Computed values

aluminum nitride, Y substitutional on Al adjacent to a Si substitutional on Al (YAl–SiAl), charge 0, C1 symmetry, atom: the defect's Si, with 4 N as neighbours by r2SCAN meta-GGA → on-site force constant along the stiffest axis (all other atoms fixed) 32.1 eV/Å², on-site force constant along the intermediate principal axis (all other atoms fixed) 26.5 eV/Å², smallest eigenvalue of the on-site force-constant matrix with all other atoms held fixed 18.4 eV/Å²
gallium phosphide, O substitutional on P adjacent to a Mg substitutional on Ga (OP–MgGa), charge -2, Cs symmetry, atom: the defect's Mg, with 1 O, 3 P and 1 Ga as neighbours by r2SCAN meta-GGA → on-site force constant along the stiffest axis (all other atoms fixed) 10.3 eV/Å², on-site force constant along the intermediate principal axis (all other atoms fixed) 5.57 eV/Å², smallest eigenvalue of the on-site force-constant matrix with all other atoms held fixed 3.90 eV/Å²
indium phosphide, P-on-In antisite adjacent to a Mg substitutional on In (PIn–MgIn), charge 0, C1 symmetry, atom: the defect's P, with 4 P as neighbours by r2SCAN meta-GGA (remark: further local modes may be missing) → on-site force constant along the stiffest axis (all other atoms fixed) 10.4 eV/Å², on-site force constant along the intermediate principal axis (all other atoms fixed) 9.38 eV/Å², smallest eigenvalue of the on-site force-constant matrix with all other atoms held fixed 5.94 eV/Å²
BN [F-43m], C on B's site next to Mg on B's site, charge -2, C1 symmetry, atom: the defect's C, with 3 N and 1 B as neighbours by r2SCAN meta-GGA → on-site force constant along the stiffest axis (all other atoms fixed) 55.5 eV/Å², on-site force constant along the intermediate principal axis (all other atoms fixed) 39.8 eV/Å², smallest eigenvalue of the on-site force-constant matrix with all other atoms held fixed 28.7 eV/Å²
ferroelectric orthorhombic hafnium oxide, Ti substitutional on Hf adjacent to a C substitutional on O (TiHf–CO), charge +2, at a 3-fold site of O, C1 symmetry, atom: the defect's C, with 2 O, 1 Ti and 1 Hf as neighbours by r2SCAN meta-GGA → on-site force constant along the stiffest axis (all other atoms fixed) 32.1 eV/Å², on-site force constant along the intermediate principal axis (all other atoms fixed) 16.3 eV/Å², smallest eigenvalue of the on-site force-constant matrix with all other atoms held fixed 15.8 eV/Å²
cubic Y2O3 [Ia-3], Al on Y's site next to interstitial O, charge 0, C1 symmetry, atom: the defect's O, with 1 O, 1 Al and 2 Y as neighbours by r2SCAN meta-GGA → on-site force constant along the stiffest axis (all other atoms fixed) 23.9 eV/Å², on-site force constant along the intermediate principal axis (all other atoms fixed) 10.9 eV/Å², smallest eigenvalue of the on-site force-constant matrix with all other atoms held fixed 3.57 eV/Å²
2H-WS2 [P63/mmc], N on S's site next to N on S's site, 2H polytype, at the measured lattice, charge 0, Cs symmetry, atom: the other of the defect's two N, with 3 W as neighbours by r2SCAN meta-GGA → on-site force constant along the stiffest axis (all other atoms fixed) 18.5 eV/Å², on-site force constant along the intermediate principal axis (all other atoms fixed) 17.6 eV/Å², smallest eigenvalue of the on-site force-constant matrix with all other atoms held fixed 16.5 eV/Å²
beta-gallium oxide, Si substitutional on Ga adjacent to a N substitutional on O (SiGa–NO), charge 0, at a 4-fold site of O and a 4-fold site of Ga, Cs symmetry, atom: the defect's N, with 1 Si and 3 Ga as neighbours by r2SCAN meta-GGA → on-site force constant along the stiffest axis (all other atoms fixed) 35.8 eV/Å², on-site force constant along the intermediate principal axis (all other atoms fixed) 16.9 eV/Å², smallest eigenvalue of the on-site force-constant matrix with all other atoms held fixed 14.0 eV/Å²